DFT results

Cu(100) (clean surface), ordered monolayer of the sulfonic acid C12H26O3S (R-SO3H → RSO3* + ½ H2, R = dodecyl) by BEEF-vdW on rev-vdW-DF2 geometries (remark: not checked against measurements; a small difference, which magnifies errors) => reaction energy per added molecule (on going from 4.51 to 5.26 per nm², negative if favourable) 0.9 eV
bare Rh(111), ordered monolayer of the amine C6H7N (R-NH2 → RNH2*, R = phenyl) by r2SCAN+rVV10 on rev-vdW-DF2 geometries (remark: not checked against measurements; a small difference, which magnifies errors) => reaction energy per added molecule (on going from 3.22 to 4.02 per nm², negative if favourable) -0.8 eV
clean (1-102) facet of α-phase Al2O3, ordered monolayer of the thiol C8H18S (R-SH → RS* + H*, R = octyl, H* on a surface anion) by optB88-vdW on rev-vdW-DF2 geometries (remark: not checked against measurements; a small difference, which magnifies errors) => reaction energy per added molecule (on going from 2.74 to 4.11 per nm², negative if favourable) -2.7 eV
Si(110) surface whose outermost atoms are each bonded to one terminal H, ordered monolayer of the alkene C14H28 (Si-H* + R-CH=CH2 → Si-CH2CH2R*, R = dodecyl) by r2SCAN+rVV10 on rev-vdW-DF2 geometries (remark: not checked against measurements; a small difference, which magnifies errors) => reaction energy per added molecule (on going from 3.19 to 4.79 per nm², negative if favourable) -2.4 eV
pristine (110) face of RuO2, ordered monolayer of the sulfonic acid C4H10O3S (R-SO3H → RSO3* + H*, R = butyl, H* on a surface anion) by rev-vdW-DF2 (remark: not checked against measurements; r2SCAN+rVV10's magnetism here may be an artefact; a small difference, which magnifies errors; at one density or more, without spin, though the layer may be magnetic) => reaction energy per added molecule (on going from 2.55 to 3.40 per nm², negative if favourable) -1.1 eV
adsorbate-free anatase TiO2(101), ordered monolayer of the carboxylic acid C9H18O2 (R-COOH → RCOO* + H*, R = octyl, H* on a surface anion) by BEEF-vdW on rev-vdW-DF2 geometries (remark: not checked against measurements; a small difference, which magnifies errors) => reaction energy per added molecule (on going from 3.45 to 5.17 per nm², negative if favourable) -0.8 eV
bare CoSi2(111), ending in a Si-Co-Si trilayer, ordered monolayer of the amine C12H27N (R-NH2 → RNH2*, R = dodecyl) by BEEF-vdW on rev-vdW-DF2 geometries (remark: not checked against measurements; a small difference, which magnifies errors; at one density or more, not every molecule is bonded to the surface) => reaction energy per added molecule (on going from 3.28 to 4.10 per nm², negative if favourable) -1.6 eV, reaction energy per added molecule (on going from 4.10 to 5.47 per nm², negative if favourable) 4.2 eV
pristine (110) face of NiAl, ordered monolayer of the phosphonic acid C18H39O3P (R-PO(OH)2 → RPO3H* + ½ H2, R = octadecyl) by optB88-vdW on rev-vdW-DF2 geometries (remark: not checked against measurements; a small difference, which magnifies errors) => reaction energy per added molecule (on going from 3.46 to 4.33 per nm², negative if favourable) -5.3 eV
pristine (10-10) face of AlN, ordered monolayer of the phosphonic acid C10H6F17O3P (R-PO(OH)2 → RPO3H* + H*, R = 1H,1H,2H,2H-perfluorodecyl, H* on a surface anion) by BEEF-vdW on rev-vdW-DF2 geometries (remark: not checked against measurements; a small difference, which magnifies errors; at one density or more, protons moved, so the layer isn't quite the equation's product) => reaction energy per added molecule (on going from 2.16 to 2.59 per nm², negative if favourable) -6.5 eV, reaction energy per added molecule (on going from 2.59 to 3.24 per nm², negative if favourable) -8.5 eV
pristine (100) face of MgO, ordered monolayer of the phosphonic acid C12H27O3P (R-PO(OH)2 → RPO3H* + H*, R = dodecyl, H* on a surface anion) by BEEF-vdW on rev-vdW-DF2 geometries (remark: not checked against measurements; a small difference, which magnifies errors) => reaction energy per added molecule (on going from 3.25 to 3.79 per nm², negative if favourable) -1.6 eV
uncoated rutile-phase GeO2(110), ordered monolayer of the sulfonic acid C12H26O3S (R-SO3H → RSO3* + H*, R = dodecyl, H* on a surface anion) by rev-vdW-DF2 (remark: not checked against measurements; sensitive to the slab's thickness; a small difference, which magnifies errors; at one density or more, not every molecule is bonded to the surface) => reaction energy per added molecule (on going from 3.74 to 4.20 per nm², negative if favourable) -1.0 eV
bare La2O3(0001) in its hexagonal polymorph, ordered monolayer of the sulfonic acid C4H10O3S (R-SO3H → RSO3* + H*, R = butyl, H* on a surface anion) by BEEF-vdW on rev-vdW-DF2 geometries (remark: not checked against measurements; a small difference, which magnifies errors; at one density or more, includes a rearrangement of the surface) => reaction energy per added molecule (on going from 2.99 to 3.74 per nm², negative if favourable) -2.6 eV, reaction energy per added molecule (on going from 3.74 to 4.99 per nm², negative if favourable) 0.5 eV
Ni(111) (clean surface), ordered monolayer of the carboxylic acid C12H25NO2 (R-COOH → RCOO* + ½ H2, R = 11-aminoundecyl) by r2SCAN+rVV10 on rev-vdW-DF2 geometries (remark: not checked against measurements; a small difference, which magnifies errors) => reaction energy per added molecule (on going from 3.85 to 4.81 per nm², negative if favourable) -2.2 eV, reaction energy per added molecule (on going from 4.81 to 5.50 per nm², negative if favourable) -2.0 eV
OH-terminated α-quartz SiO2(0001) with 9.7 geminal OH groups per nm², ordered monolayer of the aminosilane C15H36N2Si (O-H* + R-SiMe2(NMe2) → O-SiMe2R* + HNMe2, R = 11-aminoundecyl) by BEEF-vdW on rev-vdW-DF2 geometries (remark: not checked against measurements; a small difference, which magnifies errors) => reaction energy per added molecule (on going from 1.95 to 2.44 per nm², negative if favourable) -1.0 eV, reaction energy per added molecule (on going from 2.44 to 3.25 per nm², negative if favourable) 1.5 eV
bare wurtzite ZnO(10-10), ordered monolayer of the thiol C11H24OS (R-SH → RS* + H*, R = 11-hydroxyundecyl, H* on a surface anion) by BEEF-vdW on rev-vdW-DF2 geometries (remark: not checked against measurements; a small difference, which magnifies errors) => reaction energy per added molecule (on going from 2.98 to 3.98 per nm², negative if favourable) -2.1 eV, reaction energy per added molecule (on going from 3.98 to 4.47 per nm², negative if favourable) -1.4 eV
bare rutile SnO2(110), ordered monolayer of the phosphonic acid C2H7O3P (R-PO(OH)2 → RPO3H* + H*, R = ethyl, H* on a surface anion) by BEEF-vdW on rev-vdW-DF2 geometries (remark: not checked against measurements; sensitive to the slab's thickness; a small difference, which magnifies errors; at one density or more, not every molecule is bonded to the surface; at one density or more, a proton has passed between the heads, so the equation gives their average form) => reaction energy per added molecule (on going from 3.11 to 4.66 per nm², negative if favourable) -0.8 eV
Ag(111) (clean surface), ordered monolayer of the amine C12H27N (R-NH2 → RNH2*, R = dodecyl) by rev-vdW-DF2 (remark: not checked against measurements; a small difference, which magnifies errors) => reaction energy per added molecule (on going from 3.97 to 4.63 per nm², negative if favourable) -1.2 eV
Ir(111) (clean surface), ordered monolayer of the phosphonic acid C6H6F9O3P (R-PO(OH)2 → RPO3H* + ½ H2, R = 1H,1H,2H,2H-perfluorohexyl) by r2SCAN+rVV10 on rev-vdW-DF2 geometries (remark: not checked against measurements; a thicker slab probably binds a little more strongly; a small difference, which magnifies errors) => reaction energy per added molecule (on going from 2.24 to 2.62 per nm², negative if favourable) -2.3 eV, reaction energy per added molecule (on going from 2.62 to 3.14 per nm², negative if favourable) -3.3 eV